First-principles data

At the HSE06 level, the sulfur–zirconium complex (S_O–Zr_Si) in quartz (silica) (P3221, No. 154) (remark: the host may rearrange around S_O–Zr_Si(+2); S_O(+2) may not be converged; the host may rearrange around S_O(+2)) shows an E_b ((S_O-Zr_Si)•• formed from S_O•• + Zr_Si×, energy cost of separating the pair) of 2.21 eV.

At the HSE06 level, the aluminum–scandium complex (Al_Zr–Sc_Hf) in ordered Hf0.5Zr0.5O2 (Pc, No. 7) (an ordered alloy) (remark: Al_Zr–Sc_Hf(+2) can rearrange into a lower defect; the host may rearrange around Al_Zr–Sc_Hf(+2); Al_Zr–Sc_Hf can rearrange into a lower defect; the host may rearrange around Al_Zr(+1); the host may rearrange around Sc_Hf(+1)) shows an E_b ((Al_Zr-Sc_Hf)•• formed from Al_Zr• + Sc_Hf•, energy cost of separating the pair) of 1.06 eV.

At the HSE06 level, the fluorine–fluorine complex (F_O–F_O) in α-alumina (R-3c, No. 167) shows an E_b ((F_O-F_O)•• formed from F_O• + F_O•, energy cost of separating the pair) of -0.40 eV, an E_b ((F_O-F_O)× formed from F_O′ + F_O•, energy cost of separating the pair) of 1.44 eV and an E_b ((F_O-F_O)′′ formed from F_O′ + F_O′, energy cost of separating the pair) of 1.00 eV.

According to HSE06, the nitrogen–nitrogen complex (N_i–N_i) in monoclinic hafnium oxide (P21/c, No. 14) (remark: the host may rearrange around N_i–N_i(-4); N_i–N_i(-4) may not be converged; N_i(-3) can rearrange into a lower defect; the host may rearrange around N_i(-3); N_i can rearrange into a lower defect) has an E_b ((N_i-N_i)′′′′ formed from N_i′′′ + N_i′, energy cost of separating the pair) of 1.10 eV.

At the r2SCAN level, S on Si's site next to interstitial C in diamond cubic Si (Fd-3m) (remark: S_Si–C_i can rearrange into a lower defect) shows an E_b ((S_Si-C_i)• formed from S_Si• + C_i×, energy cost of separating the pair) of 1.85 eV.

According to HSE06, the yttrium–hydrogen complex (Y_Ca–H_i) in calcium fluoride (CaF2) (Fm-3m, No. 225) has an E_b (neutral pair from neutral constituents, energy cost of separating the pair) of 3.90 eV.

At the r2SCAN level, the fluorine–fluorine complex (F_O–F_i) in monoclinic zirconia (P21/c, No. 14) (remark: F_O–F_i can rearrange into a lower defect; the host may rearrange around F_i(0); F_i can rearrange into a lower defect) shows an E_b ((F_O-F_i)• formed from F_O• + F_i×, energy cost of separating the pair) of 0.09 eV.

At the HSE06 level, the sulfur–vacancy complex (S_C–v_Si) in 4H-silicon carbide (P63mc, No. 186) (remark: S_C–v_Si can rearrange into a lower defect; v_Si can rearrange into a lower defect) shows an E_b ((S_C-v_Si)• formed from S_C•• + v_Si′, energy cost of separating the pair) of 3.49 eV, an E_b ((S_C-v_Si)× formed from S_C•• + v_Si′′, energy cost of separating the pair) of 4.58 eV, an E_b ((S_C-v_Si)′ formed from S_C• + v_Si′′, energy cost of separating the pair) of 5.34 eV and an E_b ((S_C-v_Si)′′ formed from S_C• + v_Si′′′, energy cost of separating the pair) of 5.77 eV.

According to r2SCAN, the hafnium–nitrogen complex (Hf_Al–N_O) in rhombohedral lanthanum aluminate (remark: Hf_Al–N_O(+4) has rearranged away from the named sites; Hf_Al–N_O(+4) may not be converged) has an E_b ((Hf_Al-N_O)•••• formed from Hf_Al• + N_O•••, energy cost of separating the pair) of -0.58 eV.

According to HSE06, the boron–iron complex (B_Ga–Fe_Ga) in gallium nitride (GaN) has an E_b (Fermi energy at the valence band edge, energy cost of separating the pair) of 0.22 eV, an E_b (Fermi energy at mid-gap, energy cost of separating the pair) of 0.03 eV, an E_b (Fermi energy at the conduction band edge, energy cost of separating the pair) of 0.19 eV and an E_b (neutral pair from neutral constituents, energy cost of separating the pair) of 0.03 eV.

According to r2SCAN, Zr on La's site next to a vacancy of La in hexagonal La2O3 (P-3m1) (remark: the host may rearrange around Zr_La–v_La(+1); the host may rearrange around v_La(0)) has an E_b ((Zr_La-v_La)• formed from Zr_La• + v_La×, energy cost of separating the pair) of 0.57 eV.

At the HSE06 level, the boron–fluorine complex (B_Ge–F_i) in zincblende Si0.5Ge0.5 (an ordered alloy) (remark: B_Ge–F_i can rearrange into a lower defect; F_i can rearrange into a lower defect) shows an E_b (Fermi energy at the conduction band edge, energy cost of separating the pair) of -0.29 eV.